Formula  System  Method  Remark  Energy of the transition state less that on the clean surface, both relative to the gas [eV]
the reaction CH3CH2OH* → CH3CHOH* + H* on Ir(111) precovered with 3.1 acac per nm²  1.61 nm² cell, acac: acetylacetonate  optB88-vdW//rev-vdW-DF2  the same calculation in rev-vdW-DF2 missed its lab check on clean surfaces' barriers; the layer has a lower arrangement that the search missed; the search may have missed a lower arrangement of the layer; the clean surface's cell may differ in width  0.60
surface reaction CH₃CH(CH₃)OH_ads → CH₃CH(CH₂)OH_ads + H_ads on Mo(110) with 5.3 × 10¹⁴ cm⁻² of preadsorbed Br  1.12 nm² cell  r2SCAN+rVV10//rev-vdW-DF2  the same calculation in rev-vdW-DF2 missed its lab check on clean surfaces' barriers  0.51
the reaction CH3CH2OH* → CH3CH2O* + H* on Ru(0001) precovered with 2.9 tmm per nm²  1.02 nm² cell, tmm: trimethylenemethane  rev-vdW-DF2  this method missed its lab check on clean surfaces' barriers; it binds differently on the clean surface  0.53
fragmentation of adsorbed Rh(PF₃) into one Rh adatom and adsorbed PF₃ on Rh(111) already carrying 6.0 P adatoms per square nanometer  1.01 nm² cell  RPBE//rev-vdW-DF2  the barrier may be too high, as the path starts above the reactants' lowest state; the clean surface's value is doubtful  -0.22